Computed values

[r2SCAN+rVV10] GaN(10-10) fully covered with Ga–NH2 and N–H groups (one adsorbate per top-layer Ga or N), band of the N-H stretch of weakly hydrogen-bonded NH bonded to three Ga (6 modes per cell), computational cell 1.0 nm² in area: intensity-weighted centroid of the harmonic frequencies = 3331 cm⁻¹, harmonic wavenumber after deuteration (H → D) = 2434 cm⁻¹